Computed values

The band of the in-plane vibration of H bonded to three Mo (mixed with the up-and-down vibration of H bonded to three Mo; the lower in wavenumber of 2 such; one mode per cell) at the reacting site before the step Et* + H* → C2H6 (earlier: C2H6 dissociates at a bond to H) on bare Mo(110) (1.1 nm² cell) was studied in r²SCAN+rVV10, where its proportion of the band due to the named motion equals 79 %.
Within DD-PBE0 on HSE06 geometries, the magnesium–manganese complex (Mg_Ga–Mn_Ga) in wurtzite GaN in P6₃mc, No. 186 (charge +1, spin 1, about Cs symmetry, nucleus: N with 1 Mn at 1.76 Å, 2 Ga at 2.02 Å and 1 Mg at 2.14 Å, 1.76 Å from the atom with the most spin) is found to have an isotropic hyperfine parameter A_iso of ¹⁴N of -2.42 MHz, a dipolar hyperfine coupling T of ¹⁴N (A∥ = A_iso + 2T) of -2.19 MHz and a Voronoi spin population of the atom of -0.019 electrons.
the cleavage of AlH(CH₃)* into Al(CH₃)* and H* on the Al/Cu-terminated (101) surface of θ-phase CuAl₂ was studied in RPBE//rev-vdW-DF2, where its activation energy from the adsorbed reactant equals 0.27 eV.
rhodium interstitial in amorphous AlN (charge 0, mean over cells' lowest sites) was studied in r2SCAN (remark: this method missed its lab check; a learned potential made the glass), where its d_min(Rh–X), X = any neighbouring atom equals 2.06 Å.
a near-interface Si dangling bond with one Ge and two Si back-bonds under HfO₂/SiO₂ on Si-strained Si₀.₅Ge₀.₅(001) (0.6 Å into the Si0.5Ge0.5 from interface 4, the lower (001) face of Si0.5Ge0.5 against SiO2, total charge 0, reaction: Si• + H2 → Si-H + H) was studied in HSE06 (remark: one path at one site in one model; this method missed its lab check), where its reaction energy referenced to isolated reactants, with the products fully separated equals 1.23 eV.
gaseous AuCl(PMe3) (name: chloro(trimethylphosphine)gold) was studied in binary-encounter-Bethe (BEB) theory on G0W0 levels//ωB97X-D3(BJ) (remark: not checked against measurements), where its peak value of the total electron ionisation cross-section Q_ion equals 23.7 Å² and its E(σ_max) for electron-impact ionization equals 70 eV.
Within r²SCAN+rVV10, the band of the symmetric C-H stretch of CH3 bonded to N (the higher in wavenumber of 2 such; 2 modes per cell) at the reacting site after the step SiMe2(NMe2)2 → SiMe2(NMe2)* + NMe2* on clean monoclinic HfO₂(1̄11) surface (1.3 nm² cell) (remark: such values missed their lab check in r2SCAN+rVV10; the product may have lower forms) is found to have a harmonic vibrational frequency (intensity-weighted average) of 2986 cm-1, a ν_anh (Morse estimate) of 2855 cm-1 and a harmonic wavenumber ν̃ of the deuterated analogue (D instead of H) of 2147 cm-1.
Within DD-r²SCAN, the magnesium–vacancy complex (Mg_In–V_In) in bixbyite In₂O₃ (on the In site with 6 O neighbours at a mean 2.18 Å and the In site with 6 O neighbours at a mean 2.19 Å, net spin 2 μB at charge 0 and 1 μB at charge -1) (remark: the host also self-traps holes; such values missed their lab check) is found to have a vertical emission energy for radiative hole capture at charge state -1 of 0.63 eV.
Within r²SCAN+rVV10, Ta(NtBu)(NEt2)3 adsorbed on a free monolayer of WS2 (coverage 0.72 per nm², intact) is found to have a net atoms-in-molecules (Bader) charge on the adsorbate of 0.01 e and an adsorption-induced change in vacuum level, ΔE_vac of -0.24 eV.
Within B3LYP-D4/C-PCM, Si–N bond cleavage by F⁻ in the silicon nitride cluster model Si(NH₂)₃-NH₂ in aqueous solution (1 further explicit water, etchant at 1 mol/L, associative path) (remark: this method missed its lab check; with so few waters the barrier may be far off; ωB97M-V's Si-N barriers are far below those from measured etch rates) is found to have a Gibbs energy change at 25 °C on going from the structure at the foot of the ωB97M-V barrier to the one at its top of 76.6 kJ mol⁻¹.
Within PBEsol on r²SCAN+rVV10 geometries, a short-circuited Mo(110)/Hf₀.₅Zr₀.₅O₂(001)/Mo(110) capacitor with a polar Pca2_1 film (8 cation planes thick, ordered alloy, bcc Mo strained to fit the film, abrupt single-domain model, polarization counted from cubic fluorite, with Ti in place of all the outermost cations at its top interface, polarized away from the top interface) (remark: not checked against measurements) is found to have a normal component of the electric field within the film (negative if directed against the polarisation) of 2.2 MV/cm.
Within PBEsol ΔSCF on r²SCAN+rVV10 geometries, a surface N atom (bonded to 2 H and Si, and to Si of the adsorbate; donating an H bond to N; 0.1 Å below the adsorbate-free surface's top heavy atom) beside intact adsorbed Si2Cl6 on Si(100)(2×1) with 0.5 ML NH₂ and 0.5 ML H paired on each dimer, with NH₂ confined to one side of the row (coverage 0.85 per nm²) (remark: its lab check passed, but had no case like this) is found to have a N 1s binding energy (referenced to the vacuum level of the adsorbate-free surface, calibrated to one measured line) of 403.70 eV.
AlF₂/Rh(100) was studied in r²SCAN+rVV10//rev-vdW-DF2 (remark: the same calculation in rev-vdW-DF2 missed its lab check), where its formation energy w.r.t. Al(s) + HF(g) + H₂(g) equals -4.49 eV.
Within r2SCAN, a Ga atom (bonded to 4 O; to 5 O without the defect; 2.88 Å from the defect) at an O vacancy (charge 0; the missing O was bonded to 3 Ga; nearest metals Ga at 1.3 Å, Ga at 1.8 Å, Ga at 2.9 Å, Zn at 3.4 Å and Ga at 3.5 Å) in amorphous Ga-Zn mixed oxide with a molar Ga-to-Zn ratio of 2:1 (remark: such values missed their lab check; a learned potential made the glass; includes a lasting rearrangement of the glass) is found to have a ⁷¹Ga quadrupolar coupling constant C_Q of 16.5 MHz and an electric field gradient asymmetry parameter of 0.56.
Within RPBE//r²SCAN+rVV10, the reaction O-AlH2(NEtMe2)* + NH3 → O-AlH(NH2)(NEtMe2)* + H2 (co-reactant's ligand exchange; following O-H* + AlH3(NEtMe2) → O-AlH2(NEtMe2)* + H2; the grafted Al is bonded to one O of the surface) on hydroxylated α-cristobalite SiO₂(101) (single silanols, 4.9 OH/nm²) (1.63 nm² cell) (remark: r2SCAN+rVV10 missed its lab check on barriers; a lower path may exist) is found to have an E_a (from the adsorbed state) of 0.75 eV, an E_TS relative to the separated reactants of 0.50 eV and a reverse barrier height measured from the adsorbed product state of 1.09 eV.
Within r²SCAN+rVV10 on rev-vdW-DF2 geometries, an ordered monolayer of the carboxylic acid C13H26O2 (R-COOH → RCOO* + ½ H2, R = dodecyl) on bare WC(0001), ending in W (5.47 molecules per nm², 2 per cell) (remark: not checked against measurements) is found to have a work function of the bare surface of 5.15 eV.
N_i beneath the ferromagnetic Ni(111) surface (the most weakly bound atom of an adsorbed layer of 4.2 N atoms/nm² (2 per cell), with the others left on the surface, most stable site 2.15 to 4.3 Å deep) was studied in rev-vdW-DF2, where its height of N relative to the top atomic plane of the clean surface equals -2.94 Å, its N–Ni NN distance equals 1.83 Å, its nearest-neighbor N–N distance between this atom and the rest of the layer equals 4.36 Å, its net Bader charge of N equals -0.95 e and its shift in the total slab moment equals -4.5 μ_B.
The boron–vacancy complex (B_Si–V_Si) in 4H-SiC (in its lowest form at each charge) was studied in r2SCAN (remark: the spin is unsure; not checked against measurements), where its relaxation volume for q = -1, E_F at the VBM equals -3.1 Å³, its defect relaxation volume in charge state -1 at E_F = E_CBM equals -3.4 Å³, its strain derivative of the defect formation energy, dE_f/dε, for biaxial tension in the (001) plane, q = -1, E_F at the VBM equals 106 meV/%, its lowest slope of formation energy vs. tensile strain among defect orientations, uniaxial stress along [100], charge -1, Fermi level at the valence band maximum equals 2 meV/% and its maximum strain derivative of the defect formation energy over orientations, uniaxial tension along [100], charge state -1, Fermi level at the VBM equals 69 meV/%.
the metathesis reaction CuI + TiCl₄ → CuCl + TiCl₃I in the gas phase was studied in ωB97X-D3(BJ), where its r(Cu–Cl) for the bond formed in the first product equals 2.08 Å, its Cu-Cl Mayer BO (bond formed, product 1) equals 0.94, its first product's Hirshfeld charge on copper equals 0.42 e, its r_Ti–I (new bond in product 2) equals 2.50 Å, its Mayer bond order of the new Ti-I bond in the second product equals 1.30 and its charge on the titanium centre in the second product by Hirshfeld partitioning equals 0.36 e.
Within LAK on r²SCAN geometries, an O atom (bonded to 2 Ga and 1 Zn; 3.83 Å from the defect) at an O vacancy (charge 0; the missing O was bonded to 2 Ga and 1 Zn; nearest metals Ga at 1.5 Å, Ga at 1.6 Å, Zn at 1.9 Å, Ga at 3.5 Å and Zn at 3.5 Å) in amorphous In-Ga-Zn-O (In:Ga:Zn = 1:3:2) (remark: such values missed their lab check; a learned potential made the glass) is found to have a ¹⁷O quadrupole coupling C_Q (eQV_zz/h) of -3.33 MHz.
Within LAK on r²SCAN geometries, an O atom (bonded to 4 Zn; 3.59 Å from the defect) at interstitial H (charge +1; as a hydroxyl; nearest metals Zn at 2.4 Å, Zn at 2.4 Å, Zn at 2.5 Å, Zn at 2.6 Å and Zn at 2.7 Å) in amorphous In-Zn mixed oxide with a molar In-to-Zn ratio of 1:5 (remark: such values missed their lab check; a learned potential made the glass; includes a lasting rearrangement of the glass; the sign means little, as η is near 1) is found to have a ¹⁷O quadrupole coupling C_Q (eQV_zz/h) of -1.57 MHz.
Within r2SCAN, hydrogen at an interstitial site (Hᵢ) in cubic BAs in F4̄3m, No. 216 (charge -1, C3v symmetry, atom: the defect's H, with 1 B as neighbours) is found to have an ω_E (stiffest axis, all other atoms clamped) of 2346 cm-1, a middle principal Einstein frequency of the atom with the rest of the lattice held fixed of 1185 cm-1 and a single-atom vibrational frequency in the softest direction with all other atoms frozen of 1185 cm-1.
A free-standing [100] nanowire (d = 1.69 nm) of RhSi in P2₁3, No. 198 (82 atoms per repeat, as Rh41Si41, 300 K, current along the wire) was studied in RPBE on rescaled r²SCAN geometries (remark: not checked against measurements; partly reconstructed from the ideal cut), where its G_ball equals 2.85 G₀, its specific ballistic conductance G_b/A equals 0.0959 ×10¹⁵ S/m², its ballistic G/A as a fraction of the bulk value equals 0.939 and its electrical conductivity normalized to the bulk value for the same constant relaxation time equals 0.350.
the protonolysis reaction In(CH₃)₂(NH₂)(g) + NH₃(g) → In(CH₃)(NH₂)₂(g) + CH₄(g) was studied in transition-state theory with Eckart tunneling on ωB97M-V//ωB97X-D3(BJ) (remark: this method missed its lab check on rates), where its log10 of the per-collision reaction probability at 100 °C in the high-pressure limit equals -16.8, its log10 of the per-collision reaction probability at 200 °C in the high-pressure limit equals -14.4, its log10 of the per-collision reaction probability at 300 °C in the high-pressure limit equals -12.7 and its log10 of the per-collision reaction probability at 400 °C in the high-pressure limit equals -11.4.